{"formula": "V at the Mo(110)/bcc Ta(110) coincidence interface", "case": "most stable solute site, one solute atom every 0.63 nm², 9:8 match of surface cells, rotated 19.5°, Ta strained 1.1% and 1.1% in-plane", "xc": "DFT (r2SCAN)", "remark": "an idealized interface, with no sites tried inside the Ta; an atom of the conductor has entered the other material", "shortest V-Mo distance from the solute [Å]": 2.69, "Bader charge of the V solute [e]": 0.74, "Hirshfeld magnetic moment of the V solute [μB]": 0.00, "Voronoi volume of the V solute [Å³]": 15.3}